DFT results

ZrPt$_{7}$Ge$_{2}$ in I4/mmm, #139, (100) face, thickness t = 6.0 Å
functional: PBEsol
density of states within about 0.2 eV of the Fermi level: 0.508 states/eV per atom

HfNbS$_{2}$Te$_{2}$ in P2/m, #10
functional: PBEsol
density of states within about 0.2 eV of the Fermi level: 0.539 states/eV per atom

YAuCuSi$_{2}$ in I$\bar{4}$m2, #119, (100) face, thickness t = 6.1 Å
functional: HSEsol
remark: doubtful
density of states within about 0.2 eV of the Fermi level: 0.353 states/eV per atom

CaLaPd$_{4}$Ge$_{2}$ in P$\bar{6}$m2, #187, (11$\bar{2}$0) face, thickness t = 6.5 Å
functional: PBEsol
density of states within about 0.2 eV of the Fermi level: 0.517 states/eV per atom

Mg$_{7}$Pd$_{2}$Ag in P3m1, #156, (11$\bar{2}$0) face, thickness t = 6.9 Å
functional: r2SCAN
remark: doubtful: the cell's symmetry or starting geometry may have kept it from a lower structure
density of states within about 0.2 eV of the Fermi level: 0.468 states/eV per atom

TaCrAlC in P6$_{3}$mc, #186, (10$\bar{1}$0) face, thickness t = 12.9 Å
functional: r2SCAN
density of states within about 0.2 eV of the Fermi level: 0.478 states/eV per atom
spin polarisation near the Fermi level: 22.13 %

Cu2ZnAl2 in Pmmn
functional: r2SCAN+rVV10
density of states within about 0.2 eV of the Fermi level: 0.220 states/eV per atom

NbRh$_{3}$ in Pm$\bar{3}$m, #221, (311) face, thickness t = 3.5 Å
functional: r2SCAN
density of states within about 0.2 eV of the Fermi level: 1.369 states/eV per atom

FeCo$_{4}$Pt, (10$\bar{1}$0) slab, t ≈ 10 Å, outermost Co atoms replaced with Pd
functional: r2SCAN
density of states within about 0.2 eV of the Fermi level: 0.646 states/eV per atom
spin polarisation near the Fermi level: -57.36 %
largest spin moment on one atom: 3.329 μB

MgPtIn in F$\bar{4}$3m, #216, (110) face, thickness t = 6.7 Å
functional: HSE06
remark: doubtful
density of states within about 0.2 eV of the Fermi level: 0.378 states/eV per atom

LaNb$_{2}$O$_{6}$ in C2/m, #12, (110) face, thickness t = 11.0 Å
functional: PBEsol
density of states within about 0.2 eV of the Fermi level: 0.226 states/eV per atom

tantalum dihydride (TaH$_{2}$) in Fm$\bar{3}$m, #225, (111) face, thickness t = 15.6 Å
functional: TM
density of states within about 0.2 eV of the Fermi level: 0.377 states/eV per atom

Ta$_{2}$Ni$_{3}$ in P4/nmm, #129, (100) face, thickness t = 9.4 Å
functional: HSEsol
density of states within about 0.2 eV of the Fermi level: 0.541 states/eV per atom

Mg2Zn3Al2 in C2/m, (110) surface, 11.1 Å film
functional: r2SCAN
density of states within about 0.2 eV of the Fermi level: 0.330 states/eV per atom

CaScSe$_{2}$ in P4/nmm, #129, (100) face, thickness t = 6.0 Å
functional: r2SCAN
density of states within about 0.2 eV of the Fermi level: 0.544 states/eV per atom

Ca5AuZn4 in P4/mmm
functional: r2SCAN+D3(BJ)-ATM
density of states within about 0.2 eV of the Fermi level: 0.645 states/eV per atom

PdAuIn$_{2}$ in Fm$\bar{3}$m, #225, (110) face, thickness t = 4.7 Å
functional: r2SCAN
remark: doubtful
density of states within about 0.2 eV of the Fermi level: 0.344 states/eV per atom

W$_{2}$RuIr$_{4}$Cu in P3m1, #156
functional: r2SCAN+SOC
density of states within about 0.2 eV of the Fermi level: 0.702 states/eV per atom

Ta$_{3}$Mo$_{2}$Fe in P4/mmm, #123, (110) face, thickness t = 8.9 Å
functional: r2SCAN
density of states within about 0.2 eV of the Fermi level: 0.759 states/eV per atom
spin polarisation near the Fermi level: 2.83 %
largest spin moment on one atom: 2.343 μB

CaPtP in P213, (110) surface, 8.7 Å film
functional: r2SCAN+SOC
density of states within about 0.2 eV of the Fermi level: 0.318 states/eV per atom

Zr$_{5}$RuFe$_{4}$ in P4/mmm, #123
functional: HSE06
density of states within about 0.2 eV of the Fermi level: 0.524 states/eV per atom
spin polarisation near the Fermi level: -23.37 %
largest spin moment on one atom: 2.433 μB

Ti5Mn4Co in P4/mmm, (110) surface, 8.3 Å film
functional: PBEsol
density of states within about 0.2 eV of the Fermi level: 1.077 states/eV per atom
largest spin moment on one atom: 1.900 μB

ZrNbGa in P4/nmm, #129, (100) face, thickness t = 7.6 Å
functional: PBEsol
density of states within about 0.2 eV of the Fermi level: 0.918 states/eV per atom

TiRhCu2 in I4/mmm
functional: LDA (VWN)
density of states within about 0.2 eV of the Fermi level: 0.419 states/eV per atom
mean Fermi velocity: 3.839 10⁵ m/s

Ca$_{2}$Pt$_{2}$GaSn$_{3}$ in Cm, #8
functional: PBEsol
density of states within about 0.2 eV of the Fermi level: 0.324 states/eV per atom
shear modulus (Hill average): 34.98 GPa
Young's modulus (Hill average): 90.69 GPa
Poisson's ratio (Hill average): 0.296
longitudinal speed of sound in a polycrystal: 3.730 km/s
transverse speed of sound in a polycrystal: 2.006 km/s

VRu$_{3}$, (111) slab, t ≈ 9 Å, outermost Ru atoms replaced with Ni
functional: r2SCAN
density of states within about 0.2 eV of the Fermi level: 1.090 states/eV per atom

MnP-type vanadium monosulfide, (010) face, thickness t = 6.3 Å
functional: HSE06
density of states within about 0.2 eV of the Fermi level: 0.455 states/eV per atom

NbRh$_{5}$ in Cmmm, #65
functional: v2-sregTM
density of states within about 0.2 eV of the Fermi level: 0.784 states/eV per atom

Ti$_{4}$Al$_{5}$ in I4/mmm, #139
functional: r2SCAN
density of states within about 0.2 eV of the Fermi level: 0.745 states/eV per atom

CaTi2Ir2 in I4/mmm
functional: BLYP
density of states within about 0.2 eV of the Fermi level: 0.843 states/eV per atom

HfNb$_{2}$Si$_{2}$, (100) slab, around 10 Å in thickness, indices relative to the ordered structure's axes, outermost Nb exchanged for Ta
functional: LDA
density of states within about 0.2 eV of the Fermi level: 0.701 states/eV per atom

CrAl$_{4}$, (101) slab, approximately 12 Å in thickness, {215}-oriented with respect to the parent tetragonal axes
functional: HSEsol
density of states within about 0.2 eV of the Fermi level: 0.373 states/eV per atom
spin polarisation near the Fermi level: -26.15 %
largest spin moment on one atom: 3.421 μB